{"formula": "Hf2TaW2N5", "sg": "P3m1, No. 156", "xc": "DFT (PBEsol)", "lowest optical phonon at the zone centre (negative if imaginary) [cm⁻¹]": 69.94, "resistivity from phonons at 300 K (in the basal plane) [μΩ cm]": 28.19, "resistivity from phonons at 300 K (along c) [μΩ cm]": 144.6, "electron-phonon coupling constant λ": 0.328, "electrons' mean free path at 300 K [nm]": 6.723}
{"formula": "ZnV2O6 (zinc metavanadate)", "sg": "Amm2, No. 38", "case": "under an applied pressure of 4 GPa", "xc": "r2SCAN meta-GGA", "lowest optical phonon at the zone centre (negative if imaginary) [cm⁻¹]": -51.59, "mean electronic relative permittivity": 3.900, "long-wavelength refractive index (mean over directions)": 1.975}